r2SCAN gives Mo at the Σ7 (0001) twist grain boundary in hcp Ru (site of lowest segregation energy, one solute atom per 1.33 nm²) a shortest Mo-Ru distance from the solute of 2.66 Å, a Bader charge of the Mo solute of 0.81 e and a Voronoi volume of the Mo solute of 13.9 Å³.